r2SCAN meta-GGA gives CuCaB [P$\bar{6}$m2, #187] a ΔE$_{f}$ of 0.12 eV atom⁻¹. HSE06 hybrid DFT predicts that NbTaGe$_{2}$Si$_{2}$ [Amm2, #38] (remark: doubtful: it includes the strain energy of another functional's geometry) has a ΔE$_{f}$ of -0.36 eV atom⁻¹.